Computed values

(100)-oriented GaMoO4 surface [I4_1md], O-terminated, with GaMoO2 beneath, from the bulk band edges by HSE06 hybrid DFT -> IP 6.90 eV
(010)-oriented K3NS2O6·H2O surface [P-1], OH-terminated, with O beneath, from the bulk band edges by r2SCAN meta-GGA -> IP 5.89 eV
(01-12)-oriented CaMoF6 surface [R-3], F-terminated, with 2 F beneath, from the bulk band edges by HSE06 hybrid DFT -> IP 7.37 eV
(010)-oriented β-NaFeO2-type CdGeN2 surface, N-terminated, with CdGe beneath, from the bulk band edges by HSE06 hybrid DFT -> IP 6.59 eV
(110)-oriented CuFeSe2 surface [P-42m], terminated by a half layer of FeSe, with CuSe beneath, from the bulk band edges by r2SCAN meta-GGA -> IP 5.48 eV
(101)-oriented Ca4BiSbO surface [I4mm], CaO-terminated, with Ca beneath, from the bulk band edges by r2SCAN+rVV10 -> IP 2.47 eV
Mg3NiO4 [Pm-3m], (310) surface, ending in MgNiO2 over Mg2O2, from the bulk band edges by HSE06 hybrid DFT -> IP 6.06 eV
MgCdGe2As4 [I-4], (101) surface, ending in half a plane of As over Mg, from the bulk band edges by HSE06 hybrid DFT -> IP 4.85 eV
(110)-oriented LiGe2N3 surface [Cmc2_1], LiGeN-terminated, with N beneath, from the bulk band edges by r2SCAN meta-GGA -> IP 6.00 eV
La3MgAlS7 [P63], (10-10) surface, ending in half a plane of Mg over S, from the bulk band edges by HSE06 hybrid DFT -> IP 5.43 eV
(010)-oriented Ba2YCu5S6 surface [C2/m], Ba2YCu5S6-terminated, with Ba2YCu5S6 beneath, from the bulk band edges by HSE06 hybrid DFT -> IP 4.56 eV
(10-10)-oriented Cs3W2Cl9 surface [P6_3/mmc], terminated by a half layer of CsCl, with 2 Cl, CsW, Cl, 2 Cl, Cl, CsW, 2 Cl, CsCl and 2 Cl beneath, from the bulk band edges by r2SCAN+U+rVV10 -> IP 5.58 eV